DFT (r2SCAN) run on Si on Ga's site with added H near the interface of Si3N4 on the polar faces of GaN, 3.3 Å from the Si3N4/Ga-face GaN(0001) interface (interface 1), on the GaN side (remark: one site in one model; not checked against measurements) finished: ΔEb (positive if bound) with respect to H_i 4.9 Å deep in the GaN, EF = E_CBM(GaN) = 0.30 eV